## bilayer of GaSe-type In2SSe (S-In-In-Se from the bottom) on InSe in AbbA CbbC stacking, sites labeled bottom to top, uppercase for anions and lowercase for cations, strained to the same lattice parameter
rev-vdW-DF2 results
remark: not checked against measurements
vacuum-aligned VBM (upper-side vacuum): -5.789 eV
conduction band edge E$_{c}$ relative to the vacuum level on the upper side: -4.838 eV

## bilayer of α-In2Se3-type Al2Te3 (fourfold side down) in AbBcA CbBaC stacking, stacking order: bottom → top, anions: uppercase
r2SCAN+rVV10 results
remark: not checked against measurements; rough, as the gap is nearly or fully closed
E$_{VBM}$ − E$_{vac}$(top) at 0.26 of the way from Γ to M: -5.854 eV
fraction of the VBM probability density in layer 1 from the bottom: 0.00 %
fraction of the VBM probability density in layer 2 from the bottom: 100 %
M-valley conduction band edge E$_{c}$ relative to the vacuum level on the upper side: -5.810 eV
share of the CBM partial charge density in layer 1 from the bottom: 98 %
share of the CBM partial charge density in layer 2 from the bottom: 2 %

## a 4-layer stack of GaSe in AbbA BccB CbbC BccB stacking, sites lettered from the bottom, anions in capitals
rev-vdW-DF2 with spin-orbit coupling results
remark: not checked against measurements
valence band edge E$_{v}$ relative to the upper vacuum level (at fractional position 0.11 along the line from Γ to K): -5.427 eV
fraction of the VBM probability density in layer 1 from the bottom: 15 %
fraction of the VBM probability density in layer 2 from the bottom: 36 %
fraction of the VBM probability density in layer 3 from the bottom: 34 %
fraction of the VBM probability density in layer 4 from the bottom: 15 %
conduction band minimum at Γ relative to the top vacuum level: -4.403 eV

## SnSSe on PtSe$_{2}$ with the Se plane at the interface (Se-Sn-S upward), AbC BcA stacking, sites labeled bottom to top, uppercase for anions and lowercase for cations, strained to the same lattice parameter
rev-vdW-DF2 results
remark: not checked against measurements
vacuum-aligned VBM (upper-side vacuum): -6.030 eV
conduction band edge E$_{c}$ relative to the vacuum level on the upper side: -5.612 eV

## a bilayer of boron phosphide on MoSSe (Se-Mo-S from the bottom) in AbA Ca stacking, sites lettered from the bottom, anions in capitals, strained to a common lattice
HSE06 on r2SCAN+rVV10 geometries results
remark: not checked against measurements
VBM energy at K with the top-side vacuum level set to zero: -5.500 eV
fraction of the VBM probability density in layer 1 from the bottom: 4 %
fraction of the VBM probability density in layer 2 from the bottom: 96 %
E$_{C}$(K) − E$_{vac}$,top: -4.153 eV
share of the CBM partial charge density in layer 1 from the bottom: 100 %
share of the CBM partial charge density in layer 2 from the bottom: 0.00 %

## SeWS/SWSe bilayer of Janus WSSe in the AbA BcB configuration, under 2 GPa of vertical compressive stress, atomic planes lettered upward, capitals mark anions
optB86b-vdW results
remark: not checked against measurements
vacuum-aligned VBM (upper-side vacuum): -4.602 eV
conduction band edge E$_{c}$ relative to the vacuum level on the upper side: -3.640 eV